DFT results

compound  symmetry  case  method  distance from the Ag atom to its nearest neighbour, Ge (charge +1) [Å]  distance from the Ag atom to its nearest neighbour, S (charge -1) [Å]
Ge4Se3S  P-1, no. 2  Ag interstitial defect (Ag_i), ordered alloy  DD-RSH-CAM  2.49  2.50